Simulation summary

Calculations on α-ZrNCl (Pmmn) with r2SCAN+rVV10 yield a r2SCAN BTE phonon thermal conductivity κ<sub>ph</sub> in the direction of poorest heat conduction at 300 K of 1.20 W/m-K, a mean fractional phonon linewidth at T = 300 K from r²SCAN Boltzmann transport calculations of 1.7 %, a κ<sub>lat</sub> anisotropy (most conductive over least conductive direction) at T = 300 K in r2SCAN with a dispersion correction of 16.2, a phonon mean free path at 50% cumulative lattice thermal conductivity at 300 K (BTE, r2SCAN) of 27.9 nm, a directionally averaged lattice thermal conductivity κ<sub>l</sub> at 300 K for a monoisotopic composition (Peierls–Boltzmann equation, r2SCAN) of 11.59 W/m-K and a lattice thermal conductivity along the most conductive direction at 300 K (dispersion-corrected r2SCAN) of 19.4 W/m-K.